First-principles data

r2SCAN+rVV10 run on tetragonal Sn4AsSe3 (No. 139) finished: formation energy per atom = -0.33 eV per atom
r2SCAN+U run on NaNiRhCl6 (P-31c) finished: formation energy per atom = -1.18 eV per atom
DFT-r2SCAN run on LaPtIn (Pnma) finished: formation energy per atom = -1.09 eV per atom
DFT-r2SCAN run on orthorhombic In7Mg5La (No. 44) finished: formation energy per atom = -0.24 eV per atom
DFT-r2SCAN run on monoclinic In3Pt2MgCa2 (No. 8) finished: formation energy per atom = -0.81 eV per atom
r2SCAN+rVV10 run on KCuPuSeS2 (P21/m) finished: formation energy per atom = -1.40 eV per atom
r2SCAN+U run on rhombohedral Mn3LiFr2F12 (No. 148) finished: formation energy per atom = -2.96 eV per atom
DFT-r2SCAN run on AgCd2(PO4)2 (P-1) finished: formation energy per atom = -1.83 eV per atom
DFT-r2SCAN run on monoclinic tricobalt tetraselenide (No. 12) finished: formation energy per atom = -0.30 eV per atom; vs experiment: Co0.75Se (alloy, γ): formation enthalpy -54.5 kJ/mol (298.15 K, recalculated from 700 K with estimated heat capacity, electrochemical cell EMF)
DFT-r2SCAN run on orthorhombic Al10Cu2Ca (No. 69) finished: formation energy per atom = -0.14 eV per atom
r2SCAN+U run on tetragonal TaZrCrO6 (No. 102) finished: formation energy per atom = -3.17 eV per atom
r2SCAN+rVV10 run on Tl4BiF7 (C2/m) finished: formation energy per atom = -2.08 eV per atom